{"formula": "clean (110) surface of tungsten", "case": "reaction C2H5O* → C2H5* + O* at a full inhibitor layer of ethanol (bound by EtOH → C2H5O* + ½ H2; 6.7 per nm²), 1.48 nm² supercell", "xc": "transition-state theory on r²SCAN+rVV10", "remark": "this method missed its lab check on layers' densities and losses; a lower path may exist", "Arrhenius parameter Ea for the forward rate constant at 250 °C [eV]": 0.73, "log10 A_fwd (pre-exponential in s⁻¹, T = 250 °C)": 13.4, "log10(kf/s⁻¹) at 250 °C": 6.3}
{"formula": "amorphous Si3N4 with surface densities of 4.3 NH2 and 4.3 NH per nm²", "case": "reaction CHO2* + H* → H2 + CO2* at a full inhibitor layer of HCOOH (bound by HCOOH + NH2* → CHO2* + NH3; 4.3 per nm²), 1.16 nm² supercell", "xc": "transition-state theory on r²SCAN+rVV10", "remark": "this method missed its lab check on layers' densities and losses; its edge-sharing tetrahedra may be unusually reactive; one patch of a glass that a learned potential made; the slab has a lower form", "Arrhenius parameter Ea for the forward rate constant at 250 °C [eV]": 3.51, "log10 A_fwd (pre-exponential in s⁻¹, T = 250 °C)": 13.6, "log10(kf/s⁻¹) at 250 °C": -20.2, "decadic logarithm of the reverse reaction rate constant, k in s⁻¹, at 250 °C": 6.0}
{"formula": "non-crystalline Al2O3 with 7.2 surface OH groups per square nanometer", "case": "reaction C5H7O2* + H* → Hacac at a full inhibitor layer of acetylacetone (enol) (bound by Hacac + OH* → C5H7O2* + H2O; 3.6 per nm²), 1.11 nm² supercell", "xc": "transition-state theory on optB88-vdW//r²SCAN+rVV10", "remark": "r2SCAN+rVV10 missed its lab check on layers' densities and losses; one patch of a glass that a learned potential made; the slab has a lower form", "Arrhenius parameter Ea for the forward rate constant at 250 °C [eV]": 1.09, "log10(kf/s⁻¹) at 250 °C": 2.8, "decadic logarithm of the reverse reaction rate constant, k in s⁻¹, at 250 °C": 7.5, "log10 of the first-order rate constant for desorption of the gaseous product in s⁻¹ at 250 °C": 12.3}
{"formula": "amorphous SiO2 with 4.1 OH per nm²", "case": "reaction C4H7O2* + H* → C3H8 + CO2* at a full inhibitor layer of butanoic acid (bound by nPrCOOH + OH* → C4H7O2* + H2O; 3.4 per nm²), 1.45 nm² cell", "xc": "transition-state theory on ωB97M-V//r²SCAN+rVV10", "remark": "r2SCAN+rVV10 missed its lab check on layers' densities and losses; a higher saddle may lie on the way; one patch of a glass that a learned potential made; the slab has a lower form; with estimated vibrations", "Arrhenius parameter Ea for the forward rate constant at 250 °C [eV]": 3.81, "log10(kf/s⁻¹) at 250 °C": -23.2, "decadic logarithm of the reverse reaction rate constant, k in s⁻¹, at 250 °C": 3.0}
{"formula": "amorphous HfO2 with 6.7 OH per nm²", "case": "reaction C11H19O2* + H* → Hthd at a full inhibitor layer of 2,2,6,6-tetramethyl-3,5-heptanedione (enol) (bound by Hthd + OH* → C11H19O2* + H2O; 1.7 per nm²), 1.19 nm² cell", "xc": "transition-state theory on r²SCAN+rVV10", "remark": "this method missed its lab check on layers' densities and losses; one patch of a glass that a learned potential made", "Arrhenius parameter Ea for the forward rate constant at 250 °C [eV]": 1.22, "log10 A_fwd (pre-exponential in s⁻¹, T = 250 °C)": 12.9, "log10(kf/s⁻¹) at 250 °C": 1.2, "decadic logarithm of the reverse reaction rate constant, k in s⁻¹, at 250 °C": 10.9, "Arrhenius activation energy for desorption of the gaseous product at 250 °C [eV]": 0.90, "log10(A_des / s⁻¹) for the gaseous product at 250 °C": 18.6}
{"formula": "clean (0001) surface of ruthenium", "case": "reaction PC4H11O3* + PC4H10O3* → P2C8H19O5* + H2O* at a full inhibitor layer of butylphosphonic acid (bound by BuPO3H2 → PC4H10O3* + ½ H2; 5.7 per nm²), 1.57 nm² supercell", "xc": "transition-state theory on rev-vdW-DF2//r²SCAN+rVV10", "remark": "r2SCAN+rVV10 missed its lab check on layers' densities and losses; a lower path may exist; other bonds change too", "Arrhenius parameter Ea for the forward rate constant at 250 °C [eV]": 1.54, "log10(kf/s⁻¹) at 250 °C": -1.4, "log₁₀ of the forward reaction rate per surface site (s⁻¹) at 250 °C, back reaction ignored": -1.4}
{"formula": "amorphous MoO3 with 4.1 OH per nm² (a model of molybdenum's native oxide)", "case": "reaction C6H6N* + H* → aniline at a full inhibitor layer of aniline (bound by aniline + OH* → C6H6N* + H2O; 2.7 per nm²), 1.46 nm² cell", "xc": "transition-state theory on r²SCAN+rVV10", "remark": "this method missed its lab check on layers' densities and losses; from a constrained structure, not a true saddle; one patch of a glass that a learned potential made; with estimated vibrations", "Arrhenius parameter Ea for the forward rate constant at 250 °C [eV]": 0.68, "log10 A_fwd (pre-exponential in s⁻¹, T = 250 °C)": 13.5, "log10(kf/s⁻¹) at 250 °C": 6.9}
{"formula": "non-crystalline InGaZnO4 with 6.9 surface OH groups per square nanometer", "case": "reaction C3H9OSi* + H* → C3H10OSi at a full inhibitor layer of (dimethylamino)trimethylsilane (bound by SiMe3(NMe2) + H* → SiC3H9* + C2H7N; 3.4 per nm²), 1.16 nm² supercell", "xc": "transition-state theory on r²SCAN+rVV10", "remark": "this method missed its lab check on layers' densities and losses; one patch of a glass that a learned potential made; the saddle may be that of another motion; the slab has a lower form", "Arrhenius parameter Ea for the forward rate constant at 250 °C [eV]": 1.59, "log10 A_fwd (pre-exponential in s⁻¹, T = 250 °C)": 13.4, "log10(kf/s⁻¹) at 250 °C": -1.9, "decadic logarithm of the reverse reaction rate constant, k in s⁻¹, at 250 °C": 10.9}
{"formula": "hydroxylated monoclinic ZrO2 (-111) surface with a bridging OH density of 4.5 nm⁻²", "case": "reaction C3H9OSi* + H* → C3H10OSi at a full inhibitor layer of (dimethylamino)trimethylsilane (bound by SiMe3(NMe2) + H* → SiC3H9* + C2H7N; 3.0 per nm²), 1.33 nm² supercell", "xc": "transition-state theory on ωB97M-V//r²SCAN+rVV10", "remark": "r2SCAN+rVV10 missed its lab check on layers' densities and losses", "Arrhenius parameter Ea for the forward rate constant at 250 °C [eV]": 0.61, "log10(kf/s⁻¹) at 250 °C": 6.3, "decadic logarithm of the reverse reaction rate constant, k in s⁻¹, at 250 °C": 13.0, "Arrhenius activation energy for desorption of the gaseous product at 250 °C [eV]": 1.44, "log10 of the first-order rate constant for desorption of the gaseous product in s⁻¹ at 250 °C": 5.2}
{"formula": "clean (110) surface of molybdenum", "case": "reaction C2H5S* → C2H4 + SH* at a full inhibitor layer of ethanethiol (bound by EtSH → C2H5S* + ½ H2; 5.9 per nm²), 1.54 nm² supercell", "xc": "transition-state theory on optB88-vdW//r²SCAN+rVV10", "remark": "r2SCAN+rVV10 missed its lab check on layers' densities and losses; with estimated vibrations", "Arrhenius parameter Ea for the forward rate constant at 250 °C [eV]": 1.24, "log10(kf/s⁻¹) at 250 °C": 1.3, "decadic logarithm of the reverse reaction rate constant, k in s⁻¹, at 250 °C": 10.9}
{"formula": "bare Cu(111)", "case": "reaction C8H17S* → C8H17* + S* at a full inhibitor layer of 1-octanethiol (bound by OctSH → C8H17S* + ½ H2; 6.1 per nm²), 1.48 nm² cell", "xc": "transition-state theory on optB88-vdW//r²SCAN+rVV10", "remark": "r2SCAN+rVV10 missed its lab check on layers' densities and losses", "Arrhenius parameter Ea for the forward rate constant at 250 °C [eV]": 1.37, "log10(kf/s⁻¹) at 250 °C": -0.2, "log₁₀ of the forward reaction rate per surface site (s⁻¹) at 250 °C, back reaction ignored": -0.2}
{"formula": "amorphous Ta2O5 with 4.7 OH per nm²", "case": "reaction C4H12NOSi* + H* → C4H13NOSi at a full inhibitor layer of bis(dimethylamino)dimethylsilane (bound by SiMe2(NMe2)2 + H* → SiC4H12N* + C2H7N; 3.1 per nm²), 1.27 nm² cell", "xc": "transition-state theory on r²SCAN+rVV10", "remark": "this method missed its lab check on layers' densities and losses; one patch of a glass that a learned potential made; the slab has a lower form", "Arrhenius parameter Ea for the forward rate constant at 250 °C [eV]": 0.45, "log10 A_fwd (pre-exponential in s⁻¹, T = 250 °C)": 13.1, "log10(kf/s⁻¹) at 250 °C": 8.8, "decadic logarithm of the reverse reaction rate constant, k in s⁻¹, at 250 °C": 12.9, "Arrhenius activation energy for desorption of the gaseous product at 250 °C [eV]": 1.58, "log10(A_des / s⁻¹) for the gaseous product at 250 °C": 19.8}
{"formula": "non-crystalline TiO2 with 4.1 surface OH groups per square nanometer", "case": "reaction C6H6N* + H* → aniline at a full inhibitor layer of aniline (bound by aniline + OH* → C6H6N* + H2O; 2.7 per nm²), 1.46 nm² supercell", "xc": "transition-state theory on rev-vdW-DF2//r²SCAN+rVV10", "remark": "r2SCAN+rVV10 missed its lab check on layers' densities and losses; one patch of a glass that a learned potential made", "Arrhenius parameter Ea for the forward rate constant at 250 °C [eV]": 0.41, "log10(kf/s⁻¹) at 250 °C": 8.7, "decadic logarithm of the reverse reaction rate constant, k in s⁻¹, at 250 °C": 6.8, "Arrhenius activation energy for desorption of the gaseous product at 250 °C [eV]": 1.08, "log10 of the first-order rate constant for desorption of the gaseous product in s⁻¹ at 250 °C": 7.8}
{"formula": "bare TiN(100)", "case": "reaction C2H3O2* → CH3* + CO2 at a full inhibitor layer of acetic acid (bound by AcOH → C2H3O2* + ½ H2; 5.6 per nm²), 1.78 nm² cell", "xc": "transition-state theory on r²SCAN+rVV10", "remark": "this method missed its lab check on layers' densities and losses; a higher saddle may lie on the way; with estimated vibrations", "Arrhenius parameter Ea for the forward rate constant at 250 °C [eV]": 2.58, "log10 A_fwd (pre-exponential in s⁻¹, T = 250 °C)": 13.3, "log10(kf/s⁻¹) at 250 °C": -11.5, "decadic logarithm of the reverse reaction rate constant, k in s⁻¹, at 250 °C": 9.1}
{"formula": "amorphous Si2N2O with 1.7 NH2, 3.4 OH and 3.4 NH per nm²", "case": "reaction C3H9OSi* + H* → C3H10OSi at a full inhibitor layer of (dimethylamino)trimethylsilane (bound by SiMe3(NMe2) + H* → SiC3H9* + C2H7N; 2.5 per nm²), 1.18 nm² cell", "xc": "transition-state theory on optB88-vdW//r²SCAN+rVV10", "remark": "r2SCAN+rVV10 missed its lab check on layers' densities and losses; an upper limit; from a constrained structure, not a true saddle; its edge-sharing tetrahedra may be unusually reactive; one patch of a glass that a learned potential made; the slab has a lower form; with estimated vibrations", "Arrhenius parameter Ea for the forward rate constant at 250 °C [eV]": 3.52, "log10(kf/s⁻¹) at 250 °C": -20.4}
{"formula": "native copper oxide modeled as Cu2O(100) with 5.6 bridging OH nm⁻²", "case": "reaction C2H5O* → C2H4 + OH* at a full inhibitor layer of ethanol (bound by EtOH + OH* → C2H5O* + H2O; 5.6 per nm²), 1.43 nm² supercell", "xc": "transition-state theory on optB88-vdW//r²SCAN+rVV10", "remark": "r2SCAN+rVV10 missed its lab check on layers' densities and losses", "Arrhenius parameter Ea for the forward rate constant at 250 °C [eV]": 2.34, "log10(kf/s⁻¹) at 250 °C": -9.0, "decadic logarithm of the reverse reaction rate constant, k in s⁻¹, at 250 °C": -6.0, "Arrhenius activation energy for desorption of the gaseous product at 250 °C [eV]": 0.24, "log10 of the first-order rate constant for desorption of the gaseous product in s⁻¹ at 250 °C": 12.7}